First-principles data

compound	case	functional	remark	upper bound on log10(reaction probability per collision) at 100 °C (high-pressure limit)	upper bound on log10(reaction probability per collision) at 200 °C (high-pressure limit)	upper bound on log10(reaction probability per collision) at 300 °C (high-pressure limit)	upper bound on log10(reaction probability per collision) at 400 °C (high-pressure limit)
gas-phase conversion of Ti(NH<sub>2</sub>)<sub>3</sub>Br to Ti(NH<sub>2</sub>)<sub>4</sub> via protonolysis by NH<sub>3</sub> with release of HBr	-	collision-limit rate theory on ωB97M-V//ωB97X-D3(BJ)	this method missed its lab check on rates; no saddle was found, and the real rate may be far lower	-14.0	-11.0	-9.0	-7.6
the gas-phase abstraction Si(CH3)3(N(CH3)2) + Br → Si(CH2)(CH3)2(N(CH3)2) + HBr	-	collision-limit rate theory on ωB97M-V//ωB97X-D3(BJ)	no saddle was found, and the real rate may be far lower	-7.6	-5.6	-4.3	-3.4
gas-phase protolysis Co(acac)2 + CH3CH(CH3)OH → Co(CH3CH(CH3)O)(acac) + Hacac	Hacac: acetylacetone (enol), acac: acetylacetonate	collision-limit rate theory on ωB97M-V//ωB97X-D3(BJ)	this method missed its lab check on rates; no saddle was found, and the real rate may be far lower	-14.9	-11.5	-9.3	-7.7
gas-phase reaction of ZnCl2 with (CH3)2NNH2 giving Zn(CH3N(CH3)NH)Cl and HCl	-	collision-limit rate theory on ωB97M-V//ωB97X-D3(BJ)	this method missed its lab check on rates; no saddle was found, and the real rate may be far lower	-14.8	-11.7	-9.7	-8.3
gas-phase conversion of ScBr<sub>3</sub> to Sc(CH<sub>3</sub>S)Br<sub>2</sub> via protonolysis by CH<sub>3</sub>SH with release of HBr	-	collision-limit rate theory on ωB97M-V//ωB97X-D3(BJ)	this method missed its lab check on rates; no saddle was found, and the real rate may be far lower	-10.8	-8.6	-7.2	-6.2
gas-phase formation of TaH<sub>4</sub>(CH<sub>3</sub>O) and BH<sub>2</sub>OCH<sub>3</sub> from TaH<sub>3</sub>(CH<sub>3</sub>O)<sub>2</sub> and BH<sub>3</sub> via ligand exchange	-	collision-limit rate theory on ωB97M-V//ωB97X-D3(BJ)	not checked against measurements; no saddle was found, and the real rate may be far lower; the pair may be trapped as a complex	-6.7	-5.0	-3.9	-3.2
gas-phase protolysis Co(tmeda)Cl2 + (CH3)2NNH2 → Co(CH3N(CH3)NH)(tmeda)Cl + HCl	tmeda: tetramethylethylenediamine	collision-limit rate theory on ωB97M-V//ωB97X-D3(BJ)	this method missed its lab check on rates; no saddle was found, and the real rate may be far lower	-17.8	-14.4	-12.3	-10.7
gas-phase formation of Sc(C<sub>2</sub>H<sub>5</sub>)<sub>3</sub> and Zn(C<sub>2</sub>H<sub>5</sub>)Cl from Sc(C<sub>2</sub>H<sub>5</sub>)<sub>2</sub>Cl and Zn(C<sub>2</sub>H<sub>5</sub>)<sub>2</sub> via ligand exchange	-	collision-limit rate theory on ωB97M-V//ωB97X-D3(BJ)	not checked against measurements; no saddle was found, and the real rate may be far lower	-10.9	-8.5	-7.0	-5.9